Calculated properties

Interstitial P in 3C-SiC in F-43m was studied in DFT (r2SCAN) (remark: the spin is unsure; a lower state may be missing), where its unpaired electrons (charge +2) equals 1, its unpaired electrons (charge 0) equals 1, its local moment on the P atom (charge +2, in its PAW sphere) equals -0.01 μB and its local moment on the P atom (charge 0, in its PAW sphere) equals 0.00 μB. Within DFT (r2SCAN), Ru on Hf's site in HfSiO4 in I41/amd (remark: the spin is unsure) is found to have a unpaired electrons (charge +2) of 2, a unpaired electrons (charge +1) of 3, a unpaired electrons (charge -1) of 5, a unpaired electrons (charge -4) of 0.0, a local moment on the Ru atom (charge +2, in its PAW sphere) of 1.27 μB and a local moment on the Ru atom (charge +1, in its PAW sphere) of 2.10 μB.